Simulation summary

According to hybrid DFT (HSE06), Na6CrCl8 (I4/mmm, No. 139) has a calculated band gap of 3.1 eV.
According to DFT (r2SCAN), LaMgAgSn2 (I-4m2, No. 119) has a reflectance (450 nm) of 51 %, a reflectance (550 nm) of 52 %, a reflectance (633 nm) of 50 % and a reflectance (650 nm) of 50 %.
According to DFT (r2SCAN), U3Fe2C5 (I4/mmm, No. 139) has a bulk modulus of 175 GPa.
At the DFT (r2SCAN) level, Mg3Au4Ga4 (Immm, No. 71) shows a wavelength (dip in reflectance) of 480 nm and a reflectance (dip in reflectance) of 63 %.
At the DFT (r2SCAN) level, LuRuGe (Pnma, No. 62) shows a states at the Fermi level of 0.77 per eV per atom.
According to r2SCAN+rVV10, K3YPu2S6 (C2/m) has a nearest neighbours (Y–S) of 2.77 Å, a nearest neighbours (Pu–S) of 2.81 Å and a nearest neighbours (K–S) of 3.17 Å.
At the r2SCAN+rVV10 level, FrNa2BS3 (Pmmn, No. 59) shows an electrons per atom (filled shells, B 2p) of 2.3, an electrons per atom (filled shells, S 3p) of 4.9 and a band centre from the valence band top (filled shells, S 3p) of -2.07 eV.
At the DFT (r2SCAN) level, YAgO2 (R-3m) shows an electron density of states mass of 0.70 m_e, an effective density of conduction states at 300 K of 1.5e+19 per cm³, a distance to the next conduction band of 3.14 eV, a hole mass of 1.6 m_e, a hole density of states mass of 9.0 m_e and an effective density of valence states at 300 K of 6.7e+20 per cm³.
According to r2SCAN+rVV10, Y4Sb3Se (Cmmm, No. 65) has a mean interband ε2 from 800 to 2500 nm of 2.6.
According to DFT (r2SCAN), NaEuAg2In4 (Amm2, No. 38) has a plasma frequency of 3.85 eV, a rms Fermi velocity of 5.85 ×10⁵ m/s, a resistivity times mean free path of 21.2 ×10⁻¹⁶ Ω m², a lowest plasma frequency of 3.16 eV, a highest plasma frequency of 4.41 eV and a resistivity times mean free path along best axis of 16.7 ×10⁻¹⁶ Ω m².
At the DFT (r2SCAN) level, ScAsS (P4/nmm, No. 129) shows a mean interband ε2 from 800 to 2500 nm of 4.1.
At the r2SCAN shifted to the HSE06 gap level, K4NaH5 (R-3m) shows an onset of direct absorption at 1 per μm of 4.50 eV, a calculated onset above band gap of 0.04 eV, an onset of direct absorption at 10 per μm of 4.62 eV, a direct absorption at 589 nm of 0.00 per μm and an efficiency of an ideal solar cell 0.5 μm thick by direct absorption of 0.0 %.
At the DFT (r2SCAN) level, LaYS2 (R-3m, No. 166) shows a field gradient Vzz (La) of -3.43 ×10²¹ V/m², a field gradient's asymmetry (La) of 0.00, a quadrupole coupling size (La) of 17.1 MHz, a highest NQR line (La) of 3.66 MHz, a field gradient Vzz (Y) of 0.38 ×10²¹ V/m² and a field gradient's asymmetry (Y) of 0.00.
According to r2SCAN+rVV10, CdIn2Br4 (Pbam) has a hole mass (along a) of 0.50 m_e, a hole mass (along c) of 0.75 m_e and a hole mass (along b) of 4.2 m_e.
According to DFT (r2SCAN), Ag3AuSe2 (R32, No. 155) has a hole mass (in the ab plane) of 1.2 m_e and a hole mass (along c) of 0.61 m_e.
According to DFT (r2SCAN), Rh2Ir2Cu (P-3m1, No. 164) has an interband ε2 (3 eV) of 20 and an interband ε2 (5 eV) of 6.0.
According to hybrid DFT (HSE06), NiScAlO4 (Imma, No. 74) has a calculated least direct gap of 4.90 eV.
At the DFT (r2SCAN) level, ZnPtTeO6 (P42nm, No. 102) shows an electrons per atom (filled shells, Zn 3d) of 9.9, a band centre from the valence band top (filled shells, Zn 3d) of -4.51 eV, an electrons per atom (filled shells, Pt 5d) of 7.6, a band centre from the valence band top (filled shells, Pt 5d) of -3.76 eV, an electrons per atom (filled shells, Te 5s) of 0.8 and a band centre from the valence band top (filled shells, Te 5s) of -10.70 eV.
According to DFT (r2SCAN), NbWFe4 (P-3m1) has an elastic constant (C11) of 355 GPa, an elastic constant (C12) of 135 GPa, an elastic constant (C13) of 121 GPa, an elastic constant (C33) of 359 GPa, an elastic constant (C44) of 92.9 GPa and an elastic constant (C14) of 5.7 GPa.
According to r2SCAN+U, CaNiSi4O10 (P2) has a volume of 13 Å³ per atom.
At the DFT (r2SCAN) level, LaPd2As2 (I4/mmm) shows a unscreened plasma energy of free electrons of 4.15 eV, a least unscreened plasma energy over polarisations of 3.87 eV, a lowest plasmon of 3.12 eV, a width of clear window above plasmon of 0.00 eV, a sunlight absorbed by an opaque piece of 48 % and a daylight through a 10 nm film of 33 %.
According to DFT (r2SCAN), Ba5Sn3 (I4/mcm, No. 140) has a states at the Fermi level of 0.21 per eV per atom.
According to DFT (r2SCAN), Li4Br3F (Pmn21, No. 31) has a distance to the next valence band of 0.00 eV.
According to DFT (r2SCAN), Pb2PtO4 (Pbam, No. 55) has a mean electron effective mass of 0.35 electron masses.
At the r2SCAN+rVV10 level, CsUTe2Cl (P21/m, No. 11) shows a nearest neighbours (U–Cl) of 2.62 Å, a nearest neighbours (U–Te) of 3.01 Å and a nearest neighbours (Cs–Cl) of 3.36 Å.
At the r2SCAN+U level, Bi3CrO7 (C2221, No. 20) shows a net magnetic moment of 0.0 μB per atom.
According to r2SCAN+rVV10, the 121Sb Mössbauer spectrum of LaGaSb2 (P6/mmm, No. 191) has a mean isomer shift against InSb of -0.48 mm/s.
According to DFT (r2SCAN), ScZrCo2 (Fm-3m, No. 225) has a mean Bader basin volume (Sc) of 10.5 Å³, a mean Bader basin volume (Zr) of 14.6 Å³ and a mean Bader basin volume (Co) of 19.4 Å³.
At the hybrid DFT (HSE06) level, K3Ac3PaS8 (R-3m, No. 166) shows a calculated band gap of 2.0 eV.
At the DFT (r2SCAN) level, Sr2AgAu2 (Immm) shows a states at the Fermi level per eV per atom of its element (Sr 4d) of 0.57, a states at the Fermi level per eV per atom of its element (Ag 4d) of 0.034 and a states at the Fermi level per eV per atom of its element (Au 5d) of 0.048.
According to DFT (r2SCAN), Ca3ZnAl (Cmcm, No. 63) has an electrons per atom (filled shells, Zn 3d) of 10, a band centre from the Fermi level (filled shells, Zn 3d) of -7.15 eV, an electrons per atom (filled shells, Al 3p) of 3.5 and a band centre from the Fermi level (filled shells, Al 3p) of -1.16 eV.
At the DFT (r2SCAN) level, Sc2TiZn3 (P4/mmm, No. 123) shows a colour CIELAB (L*) of 76, a colour CIELAB (a*) of 1, a colour CIELAB (b*) of 1 and a colour CIELAB (C*) of 1.